r2SCAN predicts that a neutral niobium-site vacancy in VTa2NbC4 in #160 (32-atom supercell, elemental reference states) has a formation energy of 4.43 eV.
GW (G0W0 from PBEsol) predicts that the Mg2CdS2Se(100) surface in #36 (6.2-Å-thick slab) has a calculated band gap of 4.58 eV.
HSE06 predicts that the YPd5Al2(100) surface in #139 (10.2-Å-thick slab) has a calculated band gap of 0.00 eV.
PBEsol predicts that Co substituting for Ru (next to 11 Cu and 1 Ru) in Ru3Cu8 in C2/m (1 in 9) has a density of states within about 0.4 eV of the Fermi level of 1.001 states/eV per atom, a spin polarisation near the Fermi level of -7.44 %, a net spin moment of the cell of 3.227 μB and a largest spin moment on one atom of 1.512 μB.
PBEsol gives a neutral oxygen-site vacancy (site 2 of 4) in K2TaNbO6 in #8 (30-atom supercell, elemental reference states) a formation energy of 5.71 eV.
r2SCAN predicts that the D019 WIr3(10-11) surface (12.9-Å-thick slab) has a density of states within about 0.2 eV of the Fermi level of 0.746 states/eV per atom.
HSE06 predicts that Ca3PClI2 in #123 has a calculated band gap of 2.20 eV.
LDA gives CaLa2Zn in #71 (remark: doubtful: it includes the strain energy of another functional's geometry) a formation energy of -0.06 eV per atom.
r²SCAN+D3(BJ)-ATM gives an atomically thin sheet of Hf2NbTe6 a density of states within about 0.4 eV of the Fermi level of 0.470 states/eV per atom.
HISS predicts that an atomically thin sheet of Ga2Te5 (digallium pentatelluride) in #36 (N = 2 layers) (remark: doubtful) has an ionization energy of 5.31 eV.
rSCAN predicts that a neutral H vacancy in monoclinic NaOH in P21/m (24-atom cell, from the pure elements) (remark: doubtful: it includes the strain energy of another functional's geometry) has a formation energy of 2.71 eV.
HSEsol predicts that Mg3HfTi2N6 in #12 has a calculated smallest direct gap of 2.382 eV and a hole mass (harmonic mean over directions) of 0.421 m_e.